When the (11-20) surface of Ga3P2As (P3m1) (3.9 Å film) is calculated with WC, the electron affinity (EA) is 3.77 eV.
When the (010) facet of gudmundite (FeSbS) (5.8 Å thick layer) is calculated with DFT (PBEsol) (remark: doubtful), the electron affinity (EA) is 4.72 eV.
When MoS2 (P63/mmc) is measured, the electron affinity is 4 eV. When a 2D sheet of 3R-MoS$_{2}$ (R3m) (4L) is calculated with r2SCAN+rVV10 (remark: doubtful), the electron affinity (EA) is 4.28 eV.
Measurements on InSb (F-43m) find an electron affinity of 4.72 eV. When the wurtzite InSb (11$\bar{2}$0) surface (P6$_{3}$mc) (9.2 Å thick layer) is calculated with DFT (PBEsol), the electron affinity (EA) is 3.79 eV.
We ran r2SCAN meta-GGA on the (010) surface of In3Ga3Sb2As4 (Cm) (12.8 Å film) and found that its electron affinity (EA) is 3.99 eV.
We ran DFT (PBEsol) on neutral Vac$_{\mathrm{Te}}$ (next to 2 Bi and 1 Sb) in a sheet of BiSbSeTe$_{2}$ (supercell of 20 atoms) (remark: doubtful) and found that its electron affinity (EA) is 4.24 eV.
When the rhombohedral Li$_{4}$NCl (11$\bar{2}$0) surface (R$\bar{3}$m) (3.6 Å thick layer) is calculated with HSE06@PBE, the electron affinity (EA) is 1.75 eV.
We ran HSE06@PBE on the In$_{2}$GaAlP$_{4}$(11$\bar{2}$0) surface (P3m1) (6.1 Å thick film) and found that its electron affinity (EA) is 4.16 eV.
When a 2D sheet of monoclinic CrAgP$_{2}$Se$_{6}$ (C2) (1-layer-thick film) is calculated with r2SCAN meta-GGA, the electron affinity (EA) is 4.57 eV.
We ran r2SCAN meta-GGA on a 2D sheet of trigonal WSSe (P$\bar{3}$m1) (2L) and found that its electron affinity (EA) is 4.30 eV.
When the BC8 C (001) surface (H-terminated 4.5 Å slab) is calculated with PBE0@PBE, the electron affinity (EA) is 0.57 eV.
We ran DFT (PBE) on a sheet of ScSbSTe2 (remark: doubtful) and found that its electron affinity (EA) is 2.61 eV.